DFT results

[HSE06 hybrid DFT] α-alumina, Tc_Al defect, charge -1, spin 1/2, about C3 symmetry, nucleus: Al with 6 O at 1.87 to 1.98 Å, 2.65 Å from the atom with the most spin (remark: the isotropic part lacks core polarization): ²⁷Al principal hyperfine constant Aii (smallest in magnitude) = -4.85 MHz, intermediate-magnitude principal value of the ²⁷Al hyperfine tensor = -8.01 MHz, principal ²⁷Al hyperfine coupling of largest magnitude = -8.01 MHz
[HSE06 hybrid DFT] w-aluminum nitride, C_N–Zr_Al complex, charge +1, spin 1/2, about C3v symmetry, nucleus: Al with 3 N at 1.87 to 1.89 Å and 1 C at 1.97 Å, 1.97 Å from the atom with the most spin, mean of 3 alike (remark: the isotropic part lacks core polarization): ²⁷Al principal hyperfine constant Aii (smallest in magnitude) = -19.5 MHz, intermediate-magnitude principal value of the ²⁷Al hyperfine tensor = -24.4 MHz, principal ²⁷Al hyperfine coupling of largest magnitude = -25.4 MHz